Crystal; Space group; Method; Mean distance from the In site to its 12 nearest neighbours [Å]
Ag7AuIn2Sb; Cm; r2SCAN meta-GGA; 2.998